Computed values

We ran r2SCAN-D4/SMD//B3LYP-D4 on the breaking of the Si-N bond by H₂PO₄⁻(aq) in SiN_x modeled as the cluster Si(OH)F₂-NHSiH₃ (extra explicit waters: 3, etchant: 1 M, mechanism: associative) (remark: this method missed its lab check) and found that its ΔG of the product complex vs. separated reactants (25 °C) is -31.5 kJ/mol. When aqueous-phase scission of the silicon–germanium bond in SiH₂(GeH₃)-GeH₃ (a molecular model for SiGe) by the HF₂⁻ ion (extra explicit waters: 4, etchant: 1 M, mechanism: associative) is calculated with LC-ωPBE-D3(BJ)/SMD//B3LYP-D4 (remark: this method missed its lab check), the ΔG of the product complex vs. separated reactants (25 °C) is -39.9 kJ/mol. When Si-C bond breaking by aqueous F⁻ etchant on SiC or SiCO (both represented by the SiF₃-C(SiH₃)₃ cluster) (extra explicit waters: 3, etchant: 1 M, mechanism: associative) is calculated with PBE0-D3(BJ)/SMD//B3LYP-D4 (remark: this method missed its lab check), the ΔG of the product complex vs. separated reactants (25 °C) is -89.3 kJ/mol. We ran LC-ωPBE-D3(BJ)/SMD//B3LYP-D4 on the aqueous cleavage of the Si-Si bond of SiH2(SiH3)-SiH3 (a cluster model of silicon) by OH⁻ (4 further explicit waters, etchant at 1 mol/L, associative path) (remark: this method missed its lab check) and found that its ΔG of the product complex vs. separated reactants (25 °C) is -60.0 kJ/mol. When the hydrolysis of the Ge-Ge bond in Ge(OH)₂F-GeH₃ (a cluster model of germanium) in aqueous solution (neat H₂O, associative path, 3 added explicit H₂O) is calculated with ωB97M-V/SMD//B3LYP-D4 (remark: this method missed its lab check; a structure keeps a stray imaginary mode), the ΔG of the product complex vs. separated reactants (25 °C) is 26.9 kJ/mol. We ran DLPNO-CCSD(T)/CBS//B3LYP-D4 plus ωB97M-V/SMD solvation on the aqueous cleavage of the Si-N bond of SiF3-NHSiH3 (a cluster model of silicon nitride) by HF2⁻ (2 further explicit waters, etchant at 1 mol/L, associative path) (remark: this method missed its lab check) and found that its ΔG of the product complex vs. separated reactants (25 °C) is -63.7 kJ/mol. When the aqueous cleavage of the Ge-Ge bond of Ge(OH)2-Ge on an edge of a ten-atom cage cut from germanium and capped with H, as on a (100) face (a cluster model of germanium) by OH⁻ (extra explicit waters: 3, etchant: 1 M, mechanism: associative) is calculated with LC-ωPBE-D3(BJ)/SMD//B3LYP-D4 (remark: this method missed its lab check), the ΔG of the product complex vs. separated reactants (25 °C) is 21.7 kJ/mol. We ran PBE0-D3(BJ)/SMD//B3LYP-D4 on H₃PO₄-induced splitting of WO₂(OH)-OWO₂OH (WO₃ model cluster) at its W–O bond under aqueous conditions (1 further explicit water, [etchant] = 1 M, path with the metal binding the incoming group first) (remark: this method missed its lab check; includes the metal's uptake of water; the metal may hold too few waters; forms with a further bridge, which can be much lower, were left out) and found that its ΔG of the product complex vs. separated reactants (25 °C) is -7.1 kJ/mol. We ran DLPNO-CCSD(T)/CBS//B3LYP-D4 plus ωB97M-V/SMD solvation on the aqueous cleavage of the B-N bond of B(NH2)(OH)-NHB(NH2)2 (a cluster model of boron nitride) by HF (3 further explicit waters, etchant at 1 mol/L, associative path) (remark: this method missed its lab check) and found that its ΔG of the product complex vs. separated reactants (25 °C) is -51.1 kJ/mol. We ran PBE0-D3(BJ)/SMD//B3LYP-D4 on H₃PO₄-assisted hydrolysis of the Si–O bond in the SiO₂ cluster model SiF₃-OSi(OH)F₂ in aqueous solution (extra explicit waters: 3, etchant: 1 M, mechanism: associative) (remark: this method missed its lab check) and found that its ΔG of the product complex vs. separated reactants (25 °C) is 15.5 kJ/mol. We ran r2SCAN-D4/SMD//B3LYP-D4 on the aqueous cleavage of the In-As bond of InCl2(H2O)-AsH2 (a cluster model of InAs) by H3PO4 (3 further explicit waters, etchant at 1 mol/L, a path on which the metal first binds the new group) (remark: this method missed its lab check; includes the metal's uptake of water; the metal may hold too few waters) and found that its ΔG of the product complex vs. separated reactants (25 °C) is 3.8 kJ/mol. When the aqueous cleavage of the Si-H bond of SiH(NH2)2-H (a cluster model of hydrogen-rich nitride or polysilazane) by HF (extra explicit waters: 3, etchant: 1 M, mechanism: associative) is calculated with PBE0-D3(BJ)/SMD//B3LYP-D4 (remark: this method missed its lab check), the ΔG of the product complex vs. separated reactants (25 °C) is -142.4 kJ/mol. When NH₂O⁻-induced Si–Si cleavage of SiH₂(OH)-SiH₃ in water (cluster model for Si) (extra explicit waters: 3, etchant: 1 M, mechanism: associative) is calculated with ωB97M-V/C-PCM//B3LYP-D4 (remark: this method missed its lab check), the ΔG of the product complex vs. separated reactants (25 °C) is -113.9 kJ/mol. We ran ωB97M-V/SMD//B3LYP-D4 on the aqueous cleavage of the Ge-Ge bond of GeH2(GeH3)-GeH3 (a cluster model of germanium) by HF2⁻ (4 further explicit waters, etchant at 1 mol/L, direct path with no adduct) (remark: this method missed its lab check; a structure keeps a stray imaginary mode) and found that its ΔG of the product complex vs. separated reactants (25 °C) is 26.0 kJ/mol. We ran LC-ωPBE-D3(BJ)/SMD//B3LYP-D4 on the aqueous cleavage of the Mo-O bond of MoO2(OH)-OMoO2OH (a cluster model of MoO3) by HF2⁻ (6 further explicit waters, etchant at 1 mol/L, a path on which the metal first binds the new group) (remark: this method missed its lab check; includes the metal's uptake of water; the metal may hold too few waters; forms with a further bridge, which can be much lower, were left out) and found that its ΔG of the product complex vs. separated reactants (25 °C) is -42.8 kJ/mol. When HF-induced splitting of Zr(OH)₃-OZr(OH)₃ (ZrO₂ model cluster) at its Zr–O bond under aqueous conditions (1 M etchant, 2 more waters treated explicitly, bond from the metal to the incoming group forms first) is calculated with ωB97M-V/SMD//B3LYP-D4 (remark: this method missed its lab check; includes the metal's uptake of water; the metal may hold too few waters; forms with a further bridge, which can be much lower, were left out), the ΔG of the product complex vs. separated reactants (25 °C) is -54.7 kJ/mol.